Simulation summary

Formula; Space group; Case; Functional; Result
Nb2WMoSe8; Pmm2; -; r2SCAN+D3(BJ); d_max from Nb to its first coordination shell 2.581 Å
Mo8W2Nb; C2/m; biaxial ε_∥ = +2.4%, (001) plane; r²SCAN; "d_max from Nb to its first coordination shell 2.827 Å; out-of-plane strain ε_⊥ for the (001) orientation -2.097 %"
Al2TaNbO8; Cm; -3% biaxial strain in the (100) plane; r²SCAN; "d_max from Nb to its first coordination shell 2.243 Å; out-of-plane strain ε_⊥ for the (100) orientation 2.886 %"
1T''-NbTe2; -; uniaxially strained by +2.25% along [010]; r²SCAN; "d_max from Nb to its first coordination shell 2.929 Å; mean ε_trans -0.648 %"
TaNb2SiGe5; C2; biaxial ε_∥ = +2.4%, (001) plane; r²SCAN; "d_max from Nb to its first coordination shell 2.963 Å; out-of-plane strain ε_⊥ for the (001) orientation -0.762 %"
NbLaCa2O6; P2_1/c; uniaxially strained by +1% along [001]; r²SCAN; "d_max from Nb to its first coordination shell 2.022 Å; mean ε_trans -0.342 %"
Nb3VO8; Pmmm; -0.8% uniaxial strain along [100]; r²SCAN; "d_max from Nb to its first coordination shell 2.065 Å; mean ε_trans 0.255 %"
Nb11Ru; Immm; -1.5% uniaxial strain along [010]; r²SCAN; "d_max from Nb to its first coordination shell 3.349 Å; mean ε_trans 0.499 %"
CoNb15; Cmmm; -; r²SCAN; d_max from Nb to its first coordination shell 3.336 Å
NbMoW5; Cm; +1.5% biaxial strain in the (001) plane; r²SCAN; "d_max from Nb to its first coordination shell 2.802 Å; out-of-plane strain ε_⊥ for the (001) orientation -1.267 %"
Nb3TaVN5; Cm; +2% biaxial strain in the (001) plane; r²SCAN; "d_max from Nb to its first coordination shell 2.259 Å; out-of-plane strain ε_⊥ for the (001) orientation -1.125 %"
monoclinic AlNbO4; C2/m; -0.75% uniaxial strain along [010]; HSE06; "d_max from Nb to its first coordination shell 2.309 Å; mean ε_trans 0.204 %"
Ta8NbV5; Pm; -2% uniaxial strain along [100]; r²SCAN; "d_max from Nb to its first coordination shell 2.865 Å; mean ε_trans 0.858 %"
Mo2NbTa; Pmmm; -; r²SCAN; d_max from Nb to its first coordination shell 2.823 Å
Mo6W2Nb3Ta; Immm; -; r²SCAN; d_max from Nb to its first coordination shell 2.797 Å
Nb2CaS6; C2/m; uniaxially strained by -1% along [100]; HSE06; "d_max from Nb to its first coordination shell 2.779 Å; mean ε_trans 0.380 %"